{"formula": "4H-SiC", "sg": "P63mc", "case": "interstitial B, 4H polytype, charge 0, spin 1/2, about Cs symmetry, nucleus: B with 1 C at 1.39 Å and 2 Si at 1.87 to 1.90 Å, part of the defect, 1.39 Å from the atom with the most spin", "xc": "r²SCAN on HSE06 geometries", "remark": "this charge is never the stable one; in a test radical the isotropic part was over 25% off the all-electron value", "isotropic ¹¹B hyperfine coupling a [MHz]": -13.6, "axial ¹¹B hyperfine coupling b (A∥ = a + 2b) [MHz]": 6.82}
{"formula": "BN", "sg": "F-43m", "case": "interstitial N, charge 0, spin 1/2, about D2 symmetry, nucleus: B with 4 N at 1.56 to 1.59 Å, 2.84 Å from the atom with the most spin, mean of 4 alike", "xc": "DFT-HSE06", "remark": "in a test radical the isotropic part was over 25% off the all-electron value", "isotropic ¹¹B hyperfine coupling a [MHz]": 0.61, "axial ¹¹B hyperfine coupling b (A∥ = a + 2b) [MHz]": 0.83}
{"formula": "α-quartz silicon dioxide", "case": "B-B pair (B_Si–B_Si), charge -1, spin 1/2, about C1 symmetry, nucleus: B with 4 O at 1.42 to 1.61 Å, part of the defect, 1.61 Å from the atom with the most spin", "xc": "r²SCAN on HSE06 geometries", "remark": "in a test radical the isotropic part was over 25% off the all-electron value", "isotropic ¹¹B hyperfine coupling a [MHz]": -15.4, "axial ¹¹B hyperfine coupling b (A∥ = a + 2b) [MHz]": 2.69}
{"formula": "wurtzite gallium(III) nitride", "case": "B-vacancy pair (B_Ga–V_Ga), charge -2, spin 1/2, about C1 symmetry, nucleus: B with 4 N at 1.60 to 1.66 Å, part of the defect, 1.6 Å from the atom with the most spin", "xc": "DD-PBE0 on HSE06 geometries", "isotropic ¹¹B hyperfine coupling a [MHz]": -21.5, "axial ¹¹B hyperfine coupling b (A∥ = a + 2b) [MHz]": 2.81, "quadrupole coupling eQVzz/h of ¹¹B [MHz]": -0.28, "net spin on the atom (in its Voronoi cell) [electrons]": -0.011}